r2SCAN run on intermetallic TaNb2Mo2W in No. 12 finished: formation energy from the elements = -0.08 eV/atom
PBEsol run on Zn2In2La2TeSe5 in No. 6 finished: formation energy from the elements = -0.99 eV/atom
MS2 run on Ga2La2Te2SeS in No. 6 (remark: doubtful: it includes the strain energy of another functional's geometry) finished: formation energy from the elements = -1.28 eV/atom
r2SCAN run on Cu2ZnO4 in Fd-3m finished: formation energy from the elements = -0.95 eV/atom
HSE06 run on BaPdZn2 in Cmcm (remark: doubtful: it includes the strain energy of another functional's geometry) finished: formation energy from the elements = -0.51 eV/atom
MACE-MPA-0 (machine-learned potential) run on magnesium germanide Mg2Ge in No. 189 finished: formation energy from the elements = -0.20 eV/atom [expt.: Mg2Ge (Fm-3m): formation enthalpy -27.53 kcal/mol, or -0.3979 eV/atom (298 K)]
HSE06 run on orthorhombic perovskite ScYO3 finished: formation energy from the elements = -3.72 eV/atom
LDA run on Ga3InTeSe3 in No. 8, sheet, number of layers: 1 (remark: doubtful: it includes the strain energy of another functional's geometry) finished: formation energy from the elements = -0.42 eV/atom
optB88-vdW run on WCo3Al2 in P4/mmm (remark: doubtful: it includes the strain energy of another functional's geometry) finished: formation energy from the elements = -0.37 eV/atom
r2SCAN+D3(BJ) run on intermetallic ScAgGa in No. 189 finished: formation energy from the elements = -0.45 eV/atom
PBEsol run on stannite InZn2CuS4 finished: formation energy from the elements = -0.67 eV/atom
HSE06 run on La2Ag4AlCdIn2 in P4mm (remark: doubtful: it includes the strain energy of another functional's geometry) finished: formation energy from the elements = -0.32 eV/atom
HSE06 run on normal spinel Ga2MgO4 finished: formation energy from the elements = -2.27 eV/atom
PET-OMat-S (machine-learned potential) run on Ti2WCo3Al3 in Amm2 finished: formation energy from the elements = -0.23 eV/atom
optB86b-vdW run on CaSnO3 in R-3 (remark: doubtful: it includes the strain energy of another functional's geometry) finished: formation energy from the elements = -2.49 eV/atom
r2SCAN+D3(BJ)-ATM+SOC run on rubidium gallium fluoride RbGaF3 in No. 2 finished: formation energy from the elements = -2.81 eV/atom
MACE-MPA-0 (machine-learned potential) run on intermetallic Co3PdNi3 in No. 107 finished: formation energy from the elements = 0.03 eV/atom
vdW-DF run on La2Ni3 in Cmce (remark: doubtful: it includes the strain energy of another functional's geometry) finished: formation energy from the elements = -0.27 eV/atom
HSE06 run on rubidium palladium hydride Rb2PdH4 in No. 136 finished: formation energy from the elements = -0.35 eV/atom
PBEsol run on Cu2Pd4CaSr3Ge6 in No. 8 finished: formation energy from the elements = -0.62 eV/atom
SevenNet-l3i5+D3(BJ) (machine-learned potential) run on MgS2C2O6F6 in R-3 finished: formation energy from the elements = -1.70 eV/atom
PET-OMAD-S (machine-learned potential) run on intermetallic SrMg2Ag in No. 63 finished: formation energy from the elements = -0.21 eV/atom
r2SCAN run on TaNa2CsSe2S2 in No. 42 finished: formation energy from the elements = -1.34 eV/atom
PBEsol run on intermetallic VFe2Pt2 in No. 12 (remark: doubtful) finished: formation energy from the elements = -0.28 eV/atom
r2SCAN run on SnMgGeO3 in No. 8 finished: formation energy from the elements = -1.70 eV/atom
PBEsol run on Nb4Ni2S8Te3Se in No. 1 (remark: doubtful: it includes the strain energy of another functional's geometry) finished: formation energy from the elements = -0.78 eV/atom
WC run on lanthanum silver fluoride La2AgF8 in No. 12 (remark: doubtful: it includes the strain energy of another functional's geometry) finished: formation energy from the elements = -3.31 eV/atom
r2SCAN run on HgCd3S3Se in No. 8 finished: formation energy from the elements = -0.66 eV/atom
LDA run on Y2MoWAs6 in Pm (remark: doubtful: it includes the strain energy of another functional's geometry) finished: formation energy from the elements = -0.12 eV/atom
HSE06 run on TiTaMoRh in F-43m (remark: doubtful: it includes the strain energy of another functional's geometry) finished: formation energy from the elements = -0.59 eV/atom
PBEsol run on manganese rhodium antimonide Mn2Rh3Sb in No. 164 finished: formation energy from the elements = -0.23 eV/atom
LDA run on intermetallic NbRu3 in No. 139 (remark: doubtful: it includes the strain energy of another functional's geometry) finished: formation energy from the elements = -0.02 eV/atom